Simulation summary

* a-Ge-Se-S (32 at.% Se and 28 at.% S, balance Ge): r²SCAN+rVV10 (remark: a learned potential made the glass) material density 3.879 g/cc, E-modulus 23.4 GPa, mean coordination number ⟨r⟩ 2.77, avg. bond length 2.347 Å, formation energy per atom -0.206 eV atom⁻¹
* a-Te-Se-Ge-Ga (27 at.% Se, 25 at.% Ge and 15 at.% Ga, balance Te): r²SCAN+rVV10 (remark: a learned potential made the glass) material density 5.071 g/cc, E-modulus 25.8 GPa, mean coordination number ⟨r⟩ 2.93, avg. bond length 2.574 Å, formation energy per atom -0.198 eV atom⁻¹
* amorphous Ge50P11Si8S31: r²SCAN+rVV10 (remark: a learned potential made the glass) material density 3.758 g/cc, E-modulus 51.1 GPa, mean coordination number ⟨r⟩ 3.27, avg. bond length 2.369 Å, formation energy per atom -0.108 eV atom⁻¹
* amorphous silicon aluminum lanthanum oxide (Al/(Si+Al+La) = 0.35, La/(Si+Al+La) = 0.2): a learned potential mass density ρ_m 3.353 g/cc, atomic number density ρ_0 71.04 atoms/nm³, average cation coordination number 4.694
* amorphous titanium lead niobium oxide (Pb/(Ti+Pb+Nb) = 0.2, Nb/(Ti+Pb+Nb) = 0.09): r²SCAN+rVV10 (remark: a learned potential made the glass) material density 5.169 g/cc, E-modulus 86.6 GPa, average cation coordination number 5.83, avg. bond length 2.102 Å, formation energy per atom -2.99 eV atom⁻¹
* a-HfSiON (30.8 at.% Hf, 7.7 at.% Si, 30.8 at.% O and 30.8 at.% N): r²SCAN+rVV10 (remark: a learned potential made the glass) material density 8.842 g/cc, E-modulus 167 GPa, average cation coordination number 5.70, avg. bond length 2.086 Å, formation energy per atom -2.54 eV atom⁻¹
* amorphous Fe-Co-B alloy (24 at.% Co and 10 at.% B, balance Fe): r²SCAN (remark: a learned potential made the glass) material density 7.753 g/cc, mean coordination number ⟨r⟩ 12.5, avg. bond length 2.511 Å, formation energy per atom 0.0669 eV atom⁻¹
* amorphous Ta45Si35La20 oxynitride with 40% N: a learned potential mass density ρ_m 6.221 g/cc, atomic number density ρ_0 71.10 atoms/nm³, average cation coordination number 5.308
* a-SiAlON (36.3 at.% Si, 3.6 at.% Al, 24 at.% O and 36 at.% N): r²SCAN+rVV10 (remark: a learned potential made the glass) material density 2.902 g/cc, E-modulus 195 GPa, average cation coordination number 4.01, avg. bond length 1.718 Å, formation energy per atom -1.74 eV atom⁻¹
* amorphous Fe70Co18B12: r²SCAN (remark: a learned potential made the glass) material density 7.676 g/cc, mean coordination number ⟨r⟩ 12.5, avg. bond length 2.514 Å, formation energy per atom 0.0490 eV atom⁻¹
* a-SiAlON (23.1 at.% Si, 14.8 at.% Al, 49.7 at.% O and 12.4 at.% N): r²SCAN+rVV10 (remark: a learned potential made the glass) material density 2.693 g/cc, E-modulus 126 GPa, average cation coordination number 4.10, avg. bond length 1.719 Å, formation energy per atom -2.59 eV atom⁻¹
* a-Te-S-Si-As (35 at.% S, 10 at.% Si and 5 at.% As, balance Te): r²SCAN+rVV10 (remark: a learned potential made the glass) material density 4.243 g/cc, E-modulus 15.2 GPa, mean coordination number ⟨r⟩ 2.32, avg. bond length 2.471 Å, formation energy per atom -0.125 eV atom⁻¹
* amorphous Si45Mg29Al17B9 oxide: r²SCAN+rVV10 (remark: a learned potential made the glass) material density 2.656 g/cc, E-modulus 90.1 GPa, average cation coordination number 4.23, avg. bond length 1.773 Å, formation energy per atom -2.97 eV atom⁻¹
* amorphous Fe75Co15B10: r²SCAN (remark: a learned potential made the glass) material density 7.669 g/cc, mean coordination number ⟨r⟩ 12.4, avg. bond length 2.520 Å, formation energy per atom 0.0684 eV atom⁻¹
* a-S-Si-Te-Sb (19 at.% Si, 8.8 at.% Te and 8 at.% Sb, balance S): a learned potential mass density ρ_m 2.570 g/cc, atomic number density ρ_0 33.04 atoms/nm³
* a-Te-Se-P-Ge (35 at.% Se, 15 at.% P and 5 at.% Ge, balance Te): r²SCAN+rVV10 (remark: a learned potential made the glass) material density 4.825 g/cc, E-modulus 17.9 GPa, mean coordination number ⟨r⟩ 2.38, avg. bond length 2.546 Å, formation energy per atom 0.0537 eV atom⁻¹
* amorphous Zn67Ga20In13 oxide: r²SCAN+rVV10 (remark: a learned potential made the glass) material density 5.701 g/cc, E-modulus 97.2 GPa, average cation coordination number 4.40, avg. bond length 1.993 Å, formation energy per atom -1.69 eV atom⁻¹
* amorphous Ti69Bi15La5Te11 oxide: r²SCAN+rVV10 (remark: a learned potential made the glass) material density 5.072 g/cc, E-modulus 90.3 GPa, average cation coordination number 5.54, avg. bond length 2.045 Å, formation energy per atom -2.84 eV atom⁻¹
* amorphous Fe-Co-B-Mo alloy (14 at.% Co, 11 at.% B and 6 at.% Mo, balance Fe): r²SCAN (remark: a learned potential made the glass) material density 7.859 g/cc, mean coordination number ⟨r⟩ 12.5, avg. bond length 2.532 Å, formation energy per atom 0.0985 eV atom⁻¹
* amorphous Si60Al40 oxynitride with 33% N: r²SCAN+rVV10 (remark: a learned potential made the glass) material density 2.853 g/cc, E-modulus 151 GPa, average cation coordination number 4.05, avg. bond length 1.732 Å, formation energy per atom -2.34 eV atom⁻¹
* amorphous Ni-Au-P alloy (22 at.% Au and 17 at.% P, balance Ni): r²SCAN (remark: a learned potential made the glass) material density 11.15 g/cc, mean coordination number ⟨r⟩ 11.5, avg. bond length 2.559 Å, formation energy per atom -0.166 eV atom⁻¹
* a-IGZO (Ga:In:Zn = 43:31:26): r²SCAN+rVV10 (remark: a learned potential made the glass) material density 5.867 g/cc, E-modulus 104 GPa, average cation coordination number 4.83, avg. bond length 2.009 Å, formation energy per atom -1.82 eV atom⁻¹
* a-Se-S-P (30 at.% S and 15 at.% P, balance Se): r²SCAN+rVV10 (remark: a learned potential made the glass) material density 3.256 g/cc, E-modulus 10.7 GPa, mean coordination number ⟨r⟩ 2.16, avg. bond length 2.243 Å, formation energy per atom 0.0300 eV atom⁻¹
* a-Sb-Te-Si-Se (26 at.% Te, 24 at.% Si and 5 at.% Se, balance Sb): r²SCAN+rVV10 (remark: a learned potential made the glass) material density 5.183 g/cc, E-modulus 28.8 GPa, mean coordination number ⟨r⟩ 3.02, avg. bond length 2.695 Å, formation energy per atom 0.0661 eV atom⁻¹